{"compound": "SbO(AsO4)", "space_group": "P4/n", "method": "r²SCAN+rVV10", "theoretical density [g/cm^3]": 5.69, "energy relative to competing phases [meV/atom]": 22, "crystal binding energy relative to isolated atoms [eV/atom]": 4.28}
{"compound": "Al2Ti8N7", "space_group": "R-3m", "system": "(0001) surface", "method": "r²SCAN", "E_vac − EF [eV]": 4.05}
{"compound": "Ti3Mo2Tc2", "space_group": "R-3m, no. 166", "method": "r²SCAN", "net magnetization [Bohr magnetons per atom]": 0.00}
{"compound": "HgFe16Ge7O32", "space_group": "Cm, no. 8", "method": "r²SCAN+U", "theoretical density [g/cm^3]": 5.74, "energy relative to competing phases [meV/atom]": 45}
{"compound": "Pr2SeS2", "space_group": "Pnma, no. 62", "method": "HSE06+D3", "remark": "4f levels left out", "calculated Eg^dir [eV]": 1.10}
{"compound": "AgCd2AlTe4", "space_group": "I-42m, no. 121", "method": "r²SCAN+rVV10", "net magnetization [Bohr magnetons per atom]": 0.00}
{"compound": "brownmillerite Ca2Al2O5", "method": "r²SCAN", "enthalpy of formation [eV/atom]": -3.31, "experiment": "Ca2Al2O5 (phase not stated): formation enthalpy = -704 kcal/mol (298 K)"}
{"compound": "Sn8W8O33", "space_group": "P1, no. 1", "system": "neutral O vacancy, at the O-rich extreme", "method": "r²SCAN+U", "E_form [eV]": 3.23}
{"compound": "Ni2Po", "space_group": "P-3m1, no. 164", "method": "r²SCAN", "V/N [Å³/atom]": 18.6}
{"compound": "tetragonal perovskite BaTiO3", "method": "r²SCAN", "theoretical density [g/cm^3]": 5.97, "energy relative to competing phases [meV/atom]": -39, "crystal binding energy relative to isolated atoms [eV/atom]": 6.46, "experiment": "density = 6.08 g/cm³ (tetragonal, 293 K)"}
{"compound": "Tl2Ca4Te5", "space_group": "P-3m1, no. 164", "method": "r²SCAN", "theoretical density [g/cm^3]": 5.32, "crystal binding energy relative to isolated atoms [eV/atom]": 3.65}
{"compound": "Pd2Bi", "space_group": "P63/mmc, no. 194", "method": "r²SCAN+rVV10", "enthalpy of formation [eV/atom]": -0.22}
{"compound": "Zr2MnAl3", "space_group": "R-3m, no. 166", "method": "r²SCAN", "remark": "the magnetic order is undecided", "maximum local moment m_max [μB]": 3.43, "magnetic polarization J [T]": 0.00, "absolute value of the spin polarization at EF [%]": 0.00, "ferromagnetic stabilization energy relative to the lowest competing magnetic order [meV per magnetic atom]": -3}
{"compound": "SrCa3Hf4O12", "space_group": "Pm, no. 6", "method": "a switching path (energies and Berry phases in r²SCAN)", "intrinsic coercive field [MV/cm]": 477.4}
{"compound": "Zn8Sb15IF64", "space_group": "Cm, no. 8", "method": "rev-vdW-DF2", "net magnetization [Bohr magnetons per atom]": 0.00}
{"compound": "Ca3Pb4S7", "space_group": "C2/m, no. 12", "method": "r²SCAN+rVV10", "theoretical density [g/cm^3]": 5.59, "energy relative to competing phases [meV/atom]": 20, "crystal binding energy relative to isolated atoms [eV/atom]": 4.32}